Calculated properties

Within r²SCAN+rVV10, CdTe₂ [No. 166] is found to have a mass density of 5.98 g/cc, an E_compound − E_competing phases of 162 meV/atom, a cohesive energy of 2.30 eV per atom and a D(E_F) of 0.18 per eV per atom.
Within r²SCAN+D4, PtTe [No. 166] is found to have a bulk elastic modulus of 65 GPa.